compound & theory & remark & result \\
\hline
reaction TiBr$_{2}$* + H* → TiBr* + HBr* on Al-terminated Al$_{3}$Ti(110) & harmonic transition-state theory on RPBE//rev-vdW-DF2 & - & log10 of the forward rate constant in site⁻¹ s⁻¹ at 200 °C and unit coverages -5.7; log10 of the forward rate constant in site⁻¹ s⁻¹ at 300 °C and unit coverages -2.3; log10 of the forward rate constant in site⁻¹ s⁻¹ at 400 °C and unit coverages 0.1 \\
the reaction CF4* → CF3* + F* on Cu(111) & harmonic transition-state theory on optB88-vdW//rev-vdW-DF2 & the same calculation in rev-vdW-DF2 missed its lab check on barriers & log10(k$_{f}$/s⁻¹) at 200 °C -4.3; log10(k$_{f}$/s⁻¹) at 300 °C -1.2; log10(k$_{f}$/s⁻¹) at 400 °C 1.1; log10 of the reverse rate coefficient in s⁻¹ per surface site at 300 °C, for unit coverages of the reacting species -0.3; log10 of the probability of reaction per surface impingement from the gas at 300 °C -14.3 \\
CH₃C(O)CHCHCHC + O → CH₃C(O)CHCCHC + OH reaction with all species adsorbed on Ru(0001) & harmonic transition-state theory on r2SCAN+rVV10//rev-vdW-DF2 & the same calculation in rev-vdW-DF2 missed its lab check on barriers & log10 of the forward rate constant in site⁻¹ s⁻¹ at 200 °C and unit coverages -2.7; log10 of the forward rate constant in site⁻¹ s⁻¹ at 300 °C and unit coverages 0.1; log10 of the forward rate constant in site⁻¹ s⁻¹ at 400 °C and unit coverages 2.1; log10 of the reverse rate coefficient in s⁻¹ per surface site at 300 °C, for unit coverages of the reacting species 3.4 \\
decomposition of adsorbed Al(CH$_{3}$)F$_{2}$ to adsorbed AlF$_{2}$ and adsorbed CH$_{3}$ on the Mo(111) surface & harmonic transition-state theory on optB88-vdW//rev-vdW-DF2 & the same calculation in rev-vdW-DF2 missed its lab check on barriers & log10(k$_{f}$/s⁻¹) at 200 °C 6.5; log10(k$_{f}$/s⁻¹) at 300 °C 7.6; log10(k$_{f}$/s⁻¹) at 400 °C 8.4; log10 of the reverse rate coefficient in s⁻¹ per surface site at 300 °C, for unit coverages of the reacting species 9.1; log10 of the probability of reaction per surface impingement from the gas at 300 °C 0.0 \\